[hybrid DFT (HSE06)] Tl2CuAlS3 in Cm: computed smallest direct band-gap energy E_g,dir = 2.14 eV
[hybrid DFT (HSE06)] Ra2TeF2 in I4/mmm: computed smallest direct band-gap energy E_g,dir = 3.39 eV
[DFT (r2SCAN)] HfGeO4 (hafnium germanate) in I41/a, #88: computed smallest direct band-gap energy E_g,dir = 5.14 eV
[hybrid DFT (HSE06)] K2SiSe3 in C2/m, #12: computed smallest direct band-gap energy E_g,dir = 2.91 eV
[hybrid DFT (HSE06)] K6PCl3 in R3, #146: computed smallest direct band-gap energy E_g,dir = 1.03 eV
[hybrid DFT (HSE06)] Mg15Os6Sb2H36 in Pm, #6: computed smallest direct band-gap energy E_g,dir = 2.30 eV
[hybrid DFT (HSE06)] ThTeF2 in I-4m2, #119: computed smallest direct band-gap energy E_g,dir = 3.50 eV
[hybrid DFT (HSE06)] BaSeS in Cc, #9: computed smallest direct band-gap energy E_g,dir = 2.19 eV
[DFT (r2SCAN)] LuAlO3 (lutetium orthoaluminate) in R3c, #161: computed smallest direct band-gap energy E_g,dir = 6.07 eV
[hybrid DFT (HSE06)] CsAu3S2 in P-3m1, #164: computed smallest direct band-gap energy E_g,dir = 2.75 eV
[DFT (r2SCAN)] LaAlSi3O9 in P-6c2, #188: computed smallest direct band-gap energy E_g,dir = 4.33 eV
[hybrid DFT (HSE06)] La2O2Se in P-3m1: computed smallest direct band-gap energy E_g,dir = 3.63 eV
[hybrid DFT (HSE06)] LiBrO3 in P213, #198: computed smallest direct band-gap energy E_g,dir = 6.21 eV
[hybrid DFT (HSE06)] K2HfCl6 (potassium hexachlorohafnate(IV)) in P21/c, #14: computed smallest direct band-gap energy E_g,dir = 5.59 eV
[HSE06+D3] CdGa2S4 (cadmium gallium sulfide) in P-42m, #111: computed smallest direct band-gap energy E_g,dir = 3.04 eV, crystal density = 4.13 g cm⁻³, energy above the convex hull of competing phases = 19 meV/atom [experiment: CdGa2S4 (defect chalcopyrite, I-4): density = 4.03 g/cm³; CdGa2S4 (thiogallate, I-4): smallest direct gap = 3.25 eV (300 K, forbidden transition, optical)]
[hybrid DFT (HSE06)] Zn5TeSe4 in R3m: computed smallest direct band-gap energy E_g,dir = 1.49 eV